Calculated properties

formula & symmetry & theory & remark & total magnetic moment per atom [μB/atom] \\
\hline
Cu₂LiAs₂ & I4/mmm & r2SCAN+rVV10 & - & 0.00 \\
CsZnAs & P-6m2 & r2SCAN+rVV10 & - & 0.00 \\
K₂Te₇ & R3̄c & r2SCAN+rVV10 & - & 0.00 \\
RuLiF₆ & R3̄ & r2SCAN+rVV10 & - & 0.00 \\
AgHoSe₂ & P2₁/c & DFT (r2SCAN) & 4f moments left out & 0.00 \\
Ga₃CuSc₂ & Pmm2 & DFT (r2SCAN) & - & 0.00 \\
Ba3Hf2Ta2O12 & P-4m2 & DFT (r2SCAN) & - & 0.00 \\
Hf₄Sb₂H & I4/mmm & DFT (r2SCAN) & - & 0.00 \\
AgCsBr₂ & Cmcm & HSEsol & - & 0.00 \\
KNbI6 & R-3 & r2SCAN+rVV10 & - & 0.00 \\
Zn₃YCsSe₅ & R3m & r2SCAN+rVV10 & - & 0.00 \\
InNi₄Lu & F4̄3m & DFT-PBE & - & 0.00 \\
Ti8MoIr & P4/m & DFT (r2SCAN) & - & 0.00 \\
Cr₃CAs & I4/mcm & DFT (r2SCAN) & - & 0.01 \\
CrSr₂Cl₆ & C2/m & r2SCAN+rVV10 & - & 0.00 \\
Hf₂LuRbO₆ & Ima2 & r2SCAN+rVV10 & - & 0.00 \\
PtRaI₆ & R3̄ & r2SCAN+rVV10 & - & 0.00 \\
MnCuNaTe₂ & P3m1 & DFT (r2SCAN) & - & 0.00 \\
BiPtLi₃ & R3m & DFT (r2SCAN) & - & 0.00 \\
BiInPo₃ & R3m & r2SCAN+rVV10 & - & 0.00 \\
Cd₂Mg₃Te₅ & C2 & r2SCANh & - & 0.00 \\
manganese trifluoride (MnF₃) & Immm & r2SCAN+U & the magnetic order is undecided & 1.00 \\
Rh₂BaB₂C & I4/mmm & DFT-PBE & - & 0.00 \\
Fe3V5O12 & P1 & r2SCAN+U & - & 0.25 \\
magnesium sulphide (MgS) & P6₃/mmc & r2SCAN+rVV10 & - & 0.00 \\
Cu₃NaS₂ & C2/m & r2SCAN+rVV10 & - & 0.00 \\
BaMg(CO3)2 & R-3 & DFT (r2SCAN) & - & 0.00 \\
Co₃Rb₃F₁₄ & C2/m & r2SCAN+U & the magnetic order is undecided & 0.30 \\
LiPt2O3 & R-3m & DFT (r2SCAN) & - & 0.00 \\
BaCo4S4 & I4/m & DFT (r2SCAN) & - & 0.00 \\
Al₂SiS & I4̄2d & DFT (r2SCAN) & - & 0.00 \\
Ba(OH)Br·2H2O & P4/nmm & r2SCAN+rVV10 & - & 0.00 \\